First-principles data

compound & system & method & remark & result \\
\hline
initially adsorbate-free TiN(100) slab with F added at an areal density of 8.4 nm⁻² & recoil ejection of TiF from the surface, entire TiF fragment knocked perpendicularly away from the surface, initially held by 5 Ti–N bonds with its Ti atom 1.77 Å lower than the highest atom, lateral cell area 0.71 nm², 0 K & r2SCAN+rVV10 on r2SCAN geometries & not checked against measurements & energy to remove a neutral TiF fragment to infinity without any relaxation 8.63 eV \\
clean Cu(111) surface after addition of 27.3 H/nm² & recoil ejection of H from the surface, outward normal impulse on an outermost hydrogen atom bound to the surface via 3 copper neighbors, 0.66 nm² simulation cell at 0 K & PBEsol on r2SCAN geometries & the same calculation in r2SCAN missed its lab check on differences between elements' cohesive energies & frozen-geometry removal energy E$_{rem}$ of neutral H 2.61 eV \\
fluorinated (0001) surface of α-Al$_{2}$O$_{3}$, with 5.1 terminal and 5.1 bridging F per nm² & recoil ejection of Al from the surface, 0 K, 1.37 nm² cell, Al kicked outward along the normal, 5 Al-O and 1 Al-F bonds to the surface, 3.24 Å below the topmost atom & HSE06 on r2SCAN geometries & not checked against measurements & frozen-geometry removal energy E$_{rem}$ of neutral Al 16.86 eV \\
initially bare Al(111), then modified (added H: 4.8 per nm²) & recoil ejection of AlH from the surface, kick along the outward normal to the group AlH as a whole, which has 3 Al-Al and 2 Al-H bonds to the surface and whose Al lies 1.49 Å below the highest atom, 0.83 nm² cell at 0 K & r²SCAN & this method missed its lab check on differences between elements' cohesive energies & energy to remove a neutral AlH fragment to infinity without any relaxation 3.84 eV \\
fluorinated (001) surface of monoclinic HfO$_{2}$, 7.6 bridging F per nm², with 0.9 O per nm² subsequently replaced by 2 F each & recoil ejection of HfF4 from the surface, HfF$_{4}$ kicked as a unit along the outward surface normal, shared ligands included, bound by 3 Hf-O and 3 F-Hf bonds, Hf 1.70 Å below the topmost atom, 1.06 nm² supercell, T = 0 K & r²SCAN & not checked against measurements & energy to remove a neutral HfF$_{4}$ fragment to infinity without any relaxation 11.44 eV \\
Si$_{0.5}$Ge$_{0.5}$(100)-(2×1) with one H on each dimer atom, then O added at 13.1 per nm² & recoil ejection of SiO2(OH)2 from the surface, kick along the outward normal to the group SiO2(OH)2 as a whole with ligands that it shared with its neighbours, which has 1 O-Ge and 1 O-Si bonds to the surface and whose Si lies 1.80 Å below the highest atom, 1.22 nm² cell at 0 K & r²SCAN & not checked against measurements & energy to remove a neutral SiO$_{2}$(OH)$_{2}$ fragment to infinity without any relaxation 10.28 eV \\
clean Mo(100) surface after addition of 7.6 F/nm² & recoil ejection of F from the surface, 0.79 nm² slab at 0 K, F launched along the outward normal from 0.01 Å below the top atom, 2 bonds to substrate Mo & r2SCAN+rVV10 on r2SCAN geometries & the same calculation in r2SCAN missed its lab check on differences between elements' cohesive energies & frozen-geometry removal energy E$_{rem}$ of neutral F 5.67 eV \\
MoS$_{2}$ monolayer after addition of Cl at an areal density of 8.6 per square nanometre & recoil ejection of MoCl5 from the surface, outward momentum normal to the surface imparted to the entire MoCl$_{5}$ moiety, attached via 1 Mo–S bond with its Mo lying 1.66 Å beneath the topmost atom, 1.40 nm² simulation cell, 0 K & r2SCAN+rVV10 on r2SCAN geometries & not checked against measurements & energy to remove a neutral MoCl$_{5}$ fragment to infinity without any relaxation 2.41 eV \\
clean W(110) surface after addition of 7.1 Cl/nm² & recoil ejection of WCl2 from the surface, kick along the outward normal to the group WCl2 as a whole with ligands that it shared with its neighbours, which has 10 W-W and 4 Cl-W bonds to the surface and whose W lies 1.93 Å below the highest atom, 0.85 nm² cell at 0 K & r²SCAN & this method missed its lab check on differences between elements' cohesive energies & energy to remove a neutral WCl$_{2}$ fragment to infinity without any relaxation 12.39 eV \\
reconstructed a-InGaZnO$_{4}$ surface with OH, further modified with 3.4 HCl per nm² & recoil ejection of Cl from the surface, PKA: outermost Cl with 1 Cl–Zn bond to the surface, direction: outward normal, cell: 1.16 nm², temperature: 0 K & PBEsol on r2SCAN geometries & not checked against measurements; a learned potential made the glass & frozen-geometry removal energy E$_{rem}$ of neutral Cl 4.54 eV \\
siloxane-reconstructed bare α-quartz SiO$_{2}$(0001) after addition of HCl at 7.0 nm⁻² & recoil ejection of H from the surface, kick along the outward normal to the H atom and not to its ligands, which has 1 H-Cl bond to the surface or its ligands and lies 0.05 Å below the highest atom, 1.44 nm² cell at 0 K & r2SCAN+rVV10 on r2SCAN geometries & not checked against measurements & frozen-geometry removal energy E$_{rem}$ of neutral H 4.58 eV \\
I-modified (100) Si (2×1 reconstruction, starting termination of one H per dimer atom, 0.8 I-for-H substitutions per nm²) & recoil ejection of I from the surface, PKA: outermost I with 1 I–Si bond to the surface, direction: outward normal, cell: 1.18 nm², temperature: 0 K & r2SCAN+rVV10 on r2SCAN geometries & the same calculation in r2SCAN missed its lab check on differences between elements' cohesive energies & frozen-geometry removal energy E$_{rem}$ of neutral I 3.22 eV \\
AlN(0001), with NH2 on three in four of the top Al atoms and NH3 on the rest, then modified (NH2 replaced by F: 1.0 per nm²) & recoil ejection of AlF from the surface, kick along the outward normal to the group AlF as a whole, which has 3 Al-N bonds to the surface and whose Al lies 2.52 Å below the highest atom, 1.00 nm² cell at 0 K & PBEsol on r2SCAN geometries & not checked against measurements & energy to remove a neutral AlF fragment to infinity without any relaxation 9.73 eV \\
GaN(0001) covered with ¾ F per top-layer Ga & recoil ejection of F from the surface, PKA: outermost F with 1 F–Ga bond to the surface, direction: outward normal, cell: 1.05 nm², temperature: 0 K & HSE06 on r2SCAN geometries & not checked against measurements & frozen-geometry removal energy E$_{rem}$ of neutral F 5.50 eV \\
fluorinated MgO(111), with 13.1 bridging F per nm² & recoil ejection of MgF3 from the surface, kick along the outward normal to the group MgF3 as a whole with ligands that it shared with its neighbours, which has 3 Mg-O and 6 F-Mg bonds to the surface and whose Mg lies 0.96 Å below the highest atom, 0.91 nm² cell at 0 K & RPBE on r2SCAN geometries & not checked against measurements & energy to remove a neutral MgF$_{3}$ fragment to infinity without any relaxation 12.25 eV \\
beta-Si$_{3}$N$_{4}$(0001) covered with 6.0 NH$_{2}$ and 6.0 NH per square nanometre, then with 1.3 HF per square nanometre added & recoil ejection of HF from the surface, HF kicked as a whole along the outward surface normal, no covalent bonds to the surface, F 0.94 Å below the highest atom, 1.50 nm² cell, 0 K & r2SCAN+rVV10 on r2SCAN geometries & not checked against measurements & energy to remove a neutral HF fragment to infinity without any relaxation 1.58 eV \\